Computed values

| Formula | Space group | System | Functional | Remark | Result |
|---|---|---|---|---|---|
| beta-Si₃N₄ | P6₃/m | tantalum substitutional on silicon (TaSi), charge 0, spin 1/2, about Cs symmetry, nucleus: Si with 4 N at 1.69 to 1.77 Å, 2.97 Å from the atom with the most spin | DD-PBE0 on HSE06 geometries | the isotropic part lacks core polarization | isotropic ²⁹Si hyperfine coupling a -44.4 MHz; axial ²⁹Si hyperfine coupling b (A∥ = a + 2b) -1.33 MHz |
| NbSi₂ | P6₂22 | free-standing 0.48 nm diameter [2-1-10] nanowire, 6 atoms/cell, cell formula Nb₂Si₄ | RPBE on rescaled r2SCAN geometries | not checked against measurements; partly reconstructed from the ideal cut | excess energy over the bulk crystal (0 K) 1.248 eV/atom; excess energy per nominal surface area (0 K) 1.62 J/m² |
| the gas-phase dissociative electron attachment e⁻ + GeHMe2Cl → GeHMe2 + Cl⁻ | - | - | CCSD(T)//ωB97X-D3(BJ) | not checked against measurements | thermochemical threshold energy at 0 K 0.86 eV |
| the 180° domain wall on (010) in polar orthorhombic (Pca21) HfO2 | - | with the tetragonal pattern kept and the polar layers in register, at +2% biaxial strain across the polar axis | r2SCAN | not checked against measurements | wall energy 227.3 mJ/m²; barrier for the whole wall to move one step (with oxygen staying in its cation tetrahedron) 149.3 mJ/m²; change in polarization across the wall (with oxygen staying in its cation tetrahedron) 87.5 μC/cm² |
| the reaction MoF6(g) + 7/2 SiH4(g) → MoSi2(s) + 3/2 SiF4(g) + 7 H2(g) | - | - | CCSD(T) with measured sublimation enthalpies and rev-vdW-DF2's formation energy of the solid | - | reaction enthalpy at 298 K -11.29 eV |
| single Ru adatom on monolayer h-BN | - | - | r2SCAN+rVV10 | - | distance to the nearest B atom (at its lowest site) 2.29 Å; height above the clean surface's outermost atom (at its lowest site) 1.78 Å; Bader charge (at its lowest site) 0.23 e; magnitude of its Hirshfeld spin moment (at its lowest site) 1.86 μB |
| reaction Ni(cyclo[C(CHCH3)CHCHCHCH])* → Ni* + cyclo[C(CHCH3)CHCHCHCH]* on Ni/Si-terminated NiSi(111) | - | - | harmonic transition-state theory on optB88-vdW//rev-vdW-DF2 | the same calculation in rev-vdW-DF2 missed its lab check on barriers; the saddle has no imaginary mode on a rigid slab; the surface itself rearranges; the saddle is mainly another motion than the bond's breaking | log10 of the forward rate constant in s⁻¹ (200 °C) 2.0; log10 of the forward rate constant in s⁻¹ (300 °C) 3.8; log10 of the forward rate constant in s⁻¹ (400 °C) 5.1; log10 of the backward rate constant in s⁻¹ (300 °C, per site at unit coverages) 7.6 |
| bare Ru(0001) | - | reaction [C5H14NSi]* + Ti(NMe2)4 → NMe2* + [C5H14NSi]Ti(NMe2)3* (Ti(NMe2)4 = tetrakis(dimethylamido)titanium) at a full inhibitor layer of (dimethylamino)trimethylsilane (bound by SiMe3(NMe2) → SiC5H14N* + ½ H2; 1.9 per nm²), 1.57 nm² cell, gas at 10 Pa | transition-state theory on optB88-vdW//r2SCAN+rVV10 | not checked against measurements; from a constrained structure, not a true saddle; with estimated vibrations | log10 of the rate constant of the reaction from the adsorbed state in s⁻¹ (250 °C) -12.3 |